DFT results

Within BEEF-vdW, HfMo2C3 (space group P-3m1, no. 164) is found to have a cell volume per atom of 11.1 A^3/atom.